- LaHCl2 [R3m, no. 160], sheet, 2L: HISS+SOC theoretical direct band gap 6.485 eV